Task: estimate the r²SCAN+D4 result for trigonal SbS (P-3m1, trigonal).
Answer: density 4.90 g/cm³, energy above competing phases 81 meV/atom and states at Fermi level 0.04 per eV per atom

Task: estimate the r²SCAN+rVV10 result for rhombohedral Zn2Ni(BF4)2F6 (R-3, rhombohedral).
Answer: density 3.74 g/cm³, energy above competing phases 1 meV/atom and cohesive energy 4.34 eV/atom

Task: estimate the r²SCAN+rVV10 result for Mg12As3N5 (Ia-3d).
Answer: density 3.03 g/cm³, energy above competing phases 124 meV/atom and cohesive energy 3.55 eV/atom

Task: estimate the r²SCAN+rVV10 result for trigonal MnPt3Se7 (P-3, trigonal).
Answer: density 8.42 g/cm³, energy above competing phases 52 meV/atom and cohesive energy 4.18 eV/atom

Task: estimate the r2SCAN meta-GGA result for MnRh2Zn (Fm-3m).
Answer: density 10.01 g/cm³, energy above competing phases -25 meV/atom, cohesive energy 4.36 eV/atom and states at Fermi level 0.60 per eV per atom

Q: What does r2SCAN meta-GGA give for Mg3W2O10 (Pbcn)?
A: The density is 5.97 g/cm³, the energy above competing phases is 141 meV/atom and the cohesive energy is 5.68 eV/atom.

Task: estimate the r2SCAN meta-GGA result for tetragonal NaZr2Ta4Bi2 (I4/mmm, tetragonal).
Answer: density 11.06 g/cm³, energy above competing phases 133 meV/atom, cohesive energy 5.57 eV/atom and states at Fermi level 0.59 per eV per atom

Task: estimate the r2SCAN meta-GGA result for TlGd9O14 (R3m).
Answer: density 8.47 g/cm³ and cohesive energy 6.73 eV/atom

Q: What does r2SCAN meta-GGA give for Ba2CrS4 (P21/m)?
A: The density is 3.93 g/cm³, the energy above competing phases is 24 meV/atom and the cohesive energy is 4.53 eV/atom.

Q: What does r2SCAN meta-GGA give for hexagonal Fe4GeAs (P-62m, hexagonal)?
A: The density is 6.47 g/cm³, the energy above competing phases is 130 meV/atom, the cohesive energy is 4.19 eV/atom and the states at Fermi level is 0.50 per eV per atom.

Q: What does r²SCAN+rVV10 give for Ag3VS4 (Pmn21)?
A: The density is 4.83 g/cm³, the energy above competing phases is -5 meV/atom and the cohesive energy is 3.81 eV/atom.

Q: What does r2SCAN meta-GGA give for Ag3Zn (Pm-3m)?
A: The density is 9.81 g/cm³, the cohesive energy is 2.53 eV/atom and the states at Fermi level is 0.262 per eV per atom.

Q: What does r2SCAN meta-GGA give for monoclinic Nb2MoO8 (Cm, monoclinic)?
A: The density is 4.40 g/cm³, the energy above competing phases is 20 meV/atom and the cohesive energy is 6.33 eV/atom.

Task: estimate the r²SCAN+rVV10 result for rhombohedral La2BiS (R-3m, rhombohedral).
Answer: density 7.06 g/cm³, energy above competing phases 68 meV/atom, cohesive energy 5.34 eV/atom and states at Fermi level 0.51 per eV per atom

Task: estimate the r2SCAN meta-GGA result for MoSi2P4 (R3m).
Answer: density 3.43 g/cm³, energy above competing phases -15 meV/atom and cohesive energy 4.43 eV/atom

Task: estimate the r2SCAN meta-GGA result for monoclinic ZnScAlO4 (P2/m, monoclinic).
Answer: density 4.42 g/cm³, energy above competing phases 55 meV/atom and cohesive energy 5.93 eV/atom

Task: estimate the r²SCAN+rVV10 result for orthorhombic Ba2PdO3 (Immm, orthorhombic).
Answer: density 6.87 g/cm³, energy above competing phases -67 meV/atom and cohesive energy 5.15 eV/atom

Task: estimate the r²SCAN+rVV10 result for triclinic Sb3(AsN2)(N3)8 (P-1, triclinic).
Answer: density 2.97 g/cm³, energy above competing phases 616 meV/atom and cohesive energy 3.95 eV/atom

Task: estimate the r2SCAN meta-GGA result for cubic Cu2P (Fm-3m, cubic).
Answer: density 6.50 g/cm³, energy above competing phases -24 meV/atom, cohesive energy 3.85 eV/atom and states at Fermi level 0.38 per eV per atom
Experimentally, Cu2P (phase not stated) has a density of 6.4 g/cm³.

Q: What does r2SCAN meta-GGA give for tetragonal CaYSc2SiAs (P4/nmm, tetragonal)?
A: The density is 3.82 g/cm³, the energy above competing phases is 30 meV/atom, the cohesive energy is 4.57 eV/atom and the states at Fermi level is 0.50 per eV per atom.

Task: estimate the r²SCANh result for triclinic CuMg23Cd7GaO32 (P1, triclinic).
Answer: density 4.08 g/cm³

Q: What does r2SCAN meta-GGA give for orthorhombic LaPrNi8Ru2 (Pmma, orthorhombic)?
A: The density is 8.88 g/cm³, the energy above competing phases is 49 meV/atom and the states at Fermi level is 0.82 per eV per atom.

Q: What does r²SCAN+rVV10 give for monoclinic Cs2InBTe5 (Pc, monoclinic)?
A: The density is 4.70 g/cm³, the energy above competing phases is 88 meV/atom and the cohesive energy is 3.15 eV/atom.

Task: estimate the r2SCAN meta-GGA result for orthorhombic ZnSnO2 (Pnnm, orthorhombic).
Answer: density 5.06 g/cm³, energy above competing phases 98 meV/atom and cohesive energy 4.02 eV/atom